Compound; Space group; System; Theory; Remark; Result
ordered Hf0.5Zr0.5O2; No. 7; W–Al complex (W_Hf–Al_Zr), polar orthorhombic phase, Hf and Zr in alternate (001) planes, charge 0, spin 1/2, about C1 symmetry, nucleus: O with 1 W at 2.06 Å, 2 Zr at 2.12 to 2.24 Å, 1 Hf at 2.35 Å and 1 O at 2.37 Å, 2.06 Å from the atom with the most spin; DFT-HSE06; -; "isotropic hyperfine interaction with the oxygen-17 nucleus 0.07 MHz; anisotropic ¹⁷O hyperfine coupling constant b (A∥ = a + 2b) -5.95 MHz; eQV_zz/h at the ¹⁷O nucleus -3.09 MHz; ηQ 0.15; integrated spin magnetization in the atom's Voronoi volume 0.039 electrons; PAW-sphere p spin population of the atom 0.013 electrons"
α-Al2O3; R-3c; C on O's site next to Ge on Al's site, charge 0, spin 1/2, about C1 symmetry, nucleus: O with 3 Al at 1.87 to 1.99 Å and 1 Ge at 2.03 Å, 2.76 Å from the atom with the most spin; DD-PBE0 on HSE06 geometries; -; "isotropic hyperfine interaction with the oxygen-17 nucleus -7.40 MHz; anisotropic ¹⁷O hyperfine coupling constant b (A∥ = a + 2b) -3.39 MHz; eQV_zz/h at the ¹⁷O nucleus 2.99 MHz; integrated spin magnetization in the atom's Voronoi volume 0.019 electrons"
β-Ga2O3; -; N–Fe complex (N_O–Fe_Ga), charge +1, spin 5/2, on the Ga site with 6 O at a mean 2.00 Å and the O site with 3 Ga at a mean 1.87 Å, about Cs symmetry, nucleus: O with 3 Ga at 1.87 to 2.09 Å and 1 Fe at 2.01 Å, 2.01 Å from the atom with the most spin; r2SCAN on HSE06 geometries; in a test radical the isotropic part was over 25% off the all-electron value; "isotropic hyperfine interaction with the oxygen-17 nucleus -12.2 MHz; anisotropic ¹⁷O hyperfine coupling constant b (A∥ = a + 2b) -3.41 MHz"
monoclinic HfO2; -; Ag-for-Hf substitution (Ag_Hf), charge +2, spin 1/2, about C1 symmetry, nucleus: O with 3 Hf at 2.06 to 2.11 Å, 2.61 Å from the atom with the most spin; DD-PBE0 on HSE06 geometries; -; "isotropic hyperfine interaction with the oxygen-17 nucleus -12.6 MHz; anisotropic ¹⁷O hyperfine coupling constant b (A∥ = a + 2b) -16.9 MHz; eQV_zz/h at the ¹⁷O nucleus -0.93 MHz; integrated spin magnetization in the atom's Voronoi volume 0.100 electrons"
monoclinic ZrO2; No. 14; O–Hf complex (O_i–Hf_Zr), charge -1, spin 1/2, about C1 symmetry, nucleus: O with 1 Hf at 2.05 Å and 2 Zr at 2.07 to 2.12 Å, 4.48 Å from the atom with the most spin; PBEsol on HSE06 geometries; this charge is never the stable one; "isotropic hyperfine interaction with the oxygen-17 nucleus -5.07 MHz; anisotropic ¹⁷O hyperfine coupling constant b (A∥ = a + 2b) -4.42 MHz; eQV_zz/h at the ¹⁷O nucleus -0.65 MHz; integrated spin magnetization in the atom's Voronoi volume 0.028 electrons"
alpha-quartz GeO2; No. 152; H–Al complex (H_i–Al_Ge), charge +1, spin 1/2, about C1 symmetry, nucleus: O with 1 Al at 1.69 Å and 1 Ge at 1.73 Å, 2.8 Å from the atom with the most spin; DFT-HSE06; HSE06, which gave the structure, may spread the hole too far; "isotropic hyperfine interaction with the oxygen-17 nucleus -2.42 MHz; anisotropic ¹⁷O hyperfine coupling constant b (A∥ = a + 2b) -8.09 MHz; eQV_zz/h at the ¹⁷O nucleus -5.53 MHz; ηQ 0.33; integrated spin magnetization in the atom's Voronoi volume 0.046 electrons; PAW-sphere s spin population of the atom 0.001 electrons"
alpha-quartz SiO2; No. 154; Sn–Ga complex (Sn_Si–Ga_Si), charge 0, spin 1/2, about C1 symmetry, nucleus: O with 1 Si at 1.59 Å and 1 Ga at 1.75 Å, 2.78 Å from the atom with the most spin; r2SCAN on HSE06 geometries; in a test radical the isotropic part was over 25% off the all-electron value; "isotropic hyperfine interaction with the oxygen-17 nucleus -3.18 MHz; anisotropic ¹⁷O hyperfine coupling constant b (A∥ = a + 2b) -7.89 MHz"
HfSiO4; I41/amd; F on O's site next to P on Si's site, charge +1, spin 1/2, about Cs symmetry, nucleus: O with 1 P at 1.54 Å and 2 Hf at 2.26 Å, 1.54 Å from the atom with the most spin; DD-PBE0 on HSE06 geometries; this charge is never the stable one; "isotropic hyperfine interaction with the oxygen-17 nucleus -56.8 MHz; anisotropic ¹⁷O hyperfine coupling constant b (A∥ = a + 2b) -15.4 MHz; eQV_zz/h at the ¹⁷O nucleus -5.32 MHz; integrated spin magnetization in the atom's Voronoi volume 0.084 electrons"